SrCaBiBr (#160) / SCAN / theoretical bandgap 0.91 eV